Simulation summary

Calculations on AlMe3 adsorbed on amorphous SiO2 with 4.1 OH per nm² (molecular adsorption, coverage 0.69 nm⁻²) with RPBE-D3//r2SCAN+rVV10 (remark: the same calculation in r2SCAN+rVV10 missed its lab check; one small patch, and a learned potential made the glass; counts from the monomer, though the vapour can be largely dimers; the surface is metastable, as it has a lower form; at best metastable, as a reacted form is lower in r2SCAN+rVV10) yield an adsorption energy (negative if bound) of -0.88 eV.